- P occupying a Co site at the coincidence-site-lattice Σ5 (310)[001] symmetric tilt boundary in fluorite CoSi<sub>2</sub>, A = 0.89 nm² per solute: RPBE (remark: not checked against measurements) segregation energy at the most stable site, relative to a substitutional site in bulk CoSi<sub>2</sub> (negative = favorable segregation) -0.48 eV
- Si-site S at the coincidence heterointerface of CoSi<sub>2</sub>(111) (Si termination) with TaN(0001) (WC prototype, N termination), areal solute density 1/0.86 nm⁻², commensurate 7:12 surface cells, θ = 10.9°, ε(TaN) = -2.2%, -2.2%: PBEsol (remark: not checked against measurements; an idealized interface, with no sites tried inside the TaN; a lower structure may exist; the clean interface may be only metastable) segregation energy at the most stable site, relative to a substitutional site in bulk CoSi<sub>2</sub> (negative = favorable segregation) -0.49 eV
- S substituting for Co at the coincidence interface of Si-terminated CoSi2(111) with β-Si3N4(0001), areal solute density 1/0.49 nm⁻², commensurate 4:1 surface cells, θ = 0°, ε(Si<sub>3</sub>N<sub>4</sub>) = -1.2%, -1.2%: r2SCAN (remark: not checked against measurements; an idealized interface, with no sites tried inside the Si3N4) segregation energy at the most stable site, relative to a substitutional site in bulk CoSi<sub>2</sub> (negative = favorable segregation) -0.79 eV
- B atom occupying an interfacial Si site in the CoSi<sub>2</sub>(111)/3C-SiC(111) coincidence structure (both slabs Si-terminated), areal solute density 1/1.10 nm⁻², commensurate 9:13 surface cells, θ = 13.9°, ε(SiC) = 1.5%, 1.5%: PBEsol (remark: not checked against measurements; an idealized interface, with no sites tried inside the SiC; the solute relaxes over 1 Å off that site) segregation energy at the most stable site, relative to a substitutional site in bulk CoSi<sub>2</sub> (negative = favorable segregation) -0.67 eV